## SrLaCu2Si2 (P-3m1, no. 164)
r2SCAN results
remark: metallic, and in good metals electrons carry most of the heat
bulk over shear modulus: 1.71
longitudinal sound speed: 5.01 km/s
transverse sound speed: 2.87 km/s
mean sound speed: 3.19 km/s
Debye temperature: 338 K
minimum lattice thermal conductivity: 0.76 W/(m K)

## CaRuF6 (R-3, no. 148)
r2SCAN results
bulk over shear modulus: 0.96
longitudinal sound speed: 2.97 km/s
transverse sound speed: 1.96 km/s
mean sound speed: 2.15 km/s
Debye temperature: 259 K
minimum lattice thermal conductivity: 0.63 W/(m K)

## HfZrZnN (Cmcm, no. 63)
r2SCAN results
remark: metallic, and in good metals electrons carry most of the heat
bulk over shear modulus: 1.59
longitudinal sound speed: 5.48 km/s
transverse sound speed: 3.21 km/s
mean sound speed: 3.56 km/s
Debye temperature: 427 K
minimum lattice thermal conductivity: 1.1 W/(m K)

## CuTaSe3 (Pnma, no. 62)
r2SCAN results
bulk over shear modulus: 1.80
longitudinal sound speed: 3.29 km/s
transverse sound speed: 1.86 km/s
mean sound speed: 2.07 km/s
Debye temperature: 218 K
minimum lattice thermal conductivity: 0.49 W/(m K)

## Ca2BiIrO6 (P2_1/c, no. 14)
r2SCAN results
bulk over shear modulus: 2.80
longitudinal sound speed: 5.24 km/s
transverse sound speed: 2.58 km/s
mean sound speed: 2.89 km/s
Debye temperature: 365 K
minimum lattice thermal conductivity: 1.0 W/(m K)

## SmHP4O12 (P-1)
r2SCAN results
bulk over shear modulus: 1.04
longitudinal sound speed: 4.76 km/s
transverse sound speed: 3.09 km/s
mean sound speed: 3.38 km/s
Debye temperature: 430 K
minimum lattice thermal conductivity: 1.1 W/(m K)

## UPdGa5 (P4/mmm, no. 123)
r2SCAN results
remark: metallic, and in good metals electrons carry most of the heat
bulk over shear modulus: 1.64
longitudinal sound speed: 4.47 km/s
transverse sound speed: 2.59 km/s
mean sound speed: 2.88 km/s
Debye temperature: 324 K
minimum lattice thermal conductivity: 0.77 W/(m K)

## YRhAl4Ge2 (R-3m, no. 166)
r2SCAN results
remark: metallic, and in good metals electrons carry most of the heat
bulk over shear modulus: 1.77
longitudinal sound speed: 5.92 km/s
transverse sound speed: 3.36 km/s
mean sound speed: 3.74 km/s
Debye temperature: 416 K
minimum lattice thermal conductivity: 0.98 W/(m K)

## PtCuAl (C2/m, no. 12)
r2SCAN results
remark: metallic, and in good metals electrons carry most of the heat
bulk over shear modulus: 3.52
longitudinal sound speed: 4.64 km/s
transverse sound speed: 2.11 km/s
mean sound speed: 2.38 km/s
Debye temperature: 297 K
minimum lattice thermal conductivity: 0.87 W/(m K)

## Pt2AuGa4 (C2/m, no. 12)
r2SCAN results
remark: metallic, and in good metals electrons carry most of the heat
bulk over shear modulus: 5.20
longitudinal sound speed: 3.66 km/s
transverse sound speed: 1.43 km/s
mean sound speed: 1.62 km/s
Debye temperature: 185 K
minimum lattice thermal conductivity: 0.54 W/(m K)

## Mg3Co3Si8 (F-43m)
r2SCAN results
remark: metallic, and in good metals electrons carry most of the heat
bulk over shear modulus: 1.77
longitudinal sound speed: 7.47 km/s
transverse sound speed: 4.24 km/s
mean sound speed: 4.71 km/s
Debye temperature: 577 K
minimum lattice thermal conductivity: 1.5 W/(m K)

## HfMn6GaGe5 (P6mm)
r2SCAN results
remark: metallic, and in good metals electrons carry most of the heat
bulk over shear modulus: 1.48
longitudinal sound speed: 5.67 km/s
transverse sound speed: 3.38 km/s
mean sound speed: 3.74 km/s
Debye temperature: 461 K
minimum lattice thermal conductivity: 1.2 W/(m K)

## TaNb2VTe8 (R3m)
r2SCAN+rVV10 results
remark: metallic, and in good metals electrons carry most of the heat
bulk over shear modulus: 1.51
longitudinal sound speed: 2.97 km/s
transverse sound speed: 1.76 km/s
mean sound speed: 1.95 km/s
Debye temperature: 193 K
minimum lattice thermal conductivity: 0.40 W/(m K)

## SrMg2AuSn (I4mm, no. 107)
r2SCAN results
remark: metallic, and in good metals electrons carry most of the heat
bulk over shear modulus: 2.09
longitudinal sound speed: 3.76 km/s
transverse sound speed: 2.03 km/s
mean sound speed: 2.27 km/s
Debye temperature: 229 K
minimum lattice thermal conductivity: 0.50 W/(m K)

## Pt6Cu5Si (Cmmm, no. 65)
r2SCAN results
remark: metallic, and in good metals electrons carry most of the heat
bulk over shear modulus: 3.36
longitudinal sound speed: 4.41 km/s
transverse sound speed: 2.04 km/s
mean sound speed: 2.30 km/s
Debye temperature: 288 K
minimum lattice thermal conductivity: 0.84 W/(m K)

## TiRh4Zn2Si (P4/mmm)
r2SCAN results
remark: metallic, and in good metals electrons carry most of the heat
bulk over shear modulus: 2.60
longitudinal sound speed: 5.91 km/s
transverse sound speed: 2.98 km/s
mean sound speed: 3.34 km/s
Debye temperature: 420 K
minimum lattice thermal conductivity: 1.2 W/(m K)